Simulation summary

TASK gives H interstitial close to the Ge(001)/Al2O3 interface (2.2 Å into the amorphous Al2O3 from interface 2, the lower (001) face of Ge against Al2O3, bonded to 1 O at charge +1, bonded to 1 O at charge -1) (remark: one site in one model; the H stays a proton, with its electrons on the stack's own atoms; the same calculation in HSE06 missed its lab check) a Fermi energy relative to the Ge VBM at which charge states +1 and -1 are equally stable of 0.41 eV.
TASK predicts that N_Ge close to the GeO2–Ge(001) interface (distance from interface 1 into the Ge: 4.0 Å) (remark: one site in one model; one charge is only metastable; the same calculation in HSE06 missed its lab check) has a Fermi energy relative to the Ge VBM at which charge states +1 and 0 are equally stable of -0.61 eV and a Fermi energy relative to the Ge VBM at which charge states 0 and -1 are equally stable of -0.06 eV.